trigonal ordered Hg0.25Cd0.75S0.875Se0.125 (space group P3m1, no. 156) by DFT (PBEsol) => cell volume per atom 25.4 A^3/atom
orthorhombic SrPtS2O (space group Cmcm, no. 63) by r2SCAN meta-GGA => ρ_calc 6.098 g/cm3, mean distance to the closest neighbouring atom 2.386 Å, unit cell dimension a 6.324 Å, unit cell dimension b 10.62 Å, c-axis length 5.883 Å, mean bond length between the Pt site and its 2 nearest neighbours 2.048 Å
HfO2 (space group Pbca) by r2SCAN meta-GGA => heat of formation -3.89 eV per atom [experimental value: HfO2 (phase not stated): formation enthalpy -1118 kJ/mol (298 K)]
monoclinic C2As2F12N2Te4 (space group P2_1/c, no. 14), 4 GPa by DFT-LDA => me* 0.98 m_0
GeTiO3 (space group Pm-3m) by rev-vdW-DF2+U => Hill-averaged shear modulus GH 87.08 GPa, modulus of elasticity (Hill average) 225.2 GPa, C11 326.0 GPa, C12 109.0 GPa, C44 75.14 GPa
hexagonal Cr2GeN (space group P6_3/mmc, no. 194) by MACE-MPA-0 (machine-learned potential) => bulk modulus 128 GPa
hexagonal Ti2SnN (space group P6_3/mmc, no. 194) by PET-MAD-S 1.6 (machine-learned potential) (remark: without LO-TO splitting) => highest Γ-point phonon frequency 508 1/cm
tetragonal Mg4GaPb (space group P4/mmm, no. 123) by BEEF-vdW => near-Fermi-level density of states (DOS, window half-width ≈ 0.4 eV) 0.349 states/eV per atom